Simulation summary

slab model of the tetragonal ZrO$_{2}$ (112) surface (P42/nmc, free-standing, 8 cation layers), +3% biaxially strained bare slab, indexed to a 3.6 × 3.6 × 5.2 Å cell | one-shot HSE06 on r²SCAN+rVV10 orbitals and geometries (remark: not checked against measurements; it may have no barrier to the lower form; only metastable) | surface energy (mean of both faces, relative to the equally strained crystal): 1.47 J/m2 | energy relative to the bulk monoclinic (P21/c) phase without strain: 593.6 meV per cation
a free-standing (100) film of 12 cation layers cut from tetragonal (P42/nmc) Hf0.5Zr0.5O2, indexed on a 3.6 × 3.6 × 5.2 Å cell, Hf and Zr in alternate planes, bare | PBEsol on r²SCAN+rVV10 geometries (remark: not checked against measurements; it may have no barrier to the lower form; only metastable) | surface energy (mean of both faces): 1.43 J/m2 | energy relative to the bulk monoclinic (P21/c) phase: 381.8 meV per cation | magnitude of the difference between its faces' vacuum levels: 0.78 eV
unsupported 10-cation-layer HfO$_{2}$ (011) slab cleaved from the monoclinic P21/c phase, clean slab | r²SCAN on r²SCAN+rVV10 geometries (remark: not checked against measurements) | surface energy (mean of both faces): 1.75 J/m2 | energy relative to the bulk monoclinic (P21/c) phase: 407.7 meV per cation | magnitude of the difference between its faces' vacuum levels: 0.00 eV